{"compound": "methylated amorphous SiO2 (a model of SiOCH), with 2.8 Si-CH3 and 1.4 OH per nm²", "system": "bis(cyclopentadienyl)cobalt adsorbed on a full inhibitor layer of (dimethylamino)trimethylsilane (bound by SiMe3(NMe2) + H* → SiC3H9* + C2H7N; 0.7 per nm²), 1.45 nm² cell, gas at 10 Pa", "method": "transition-state theory on r²SCAN+rVV10", "remark": "not checked against measurements; one patch of a glass that a learned potential made; the slab may have a lower form; with estimated vibrations", "base-10 logarithm of the equilibrium fractional coverage of the intact adsorbate at 250 °C, without reactions": -7.3}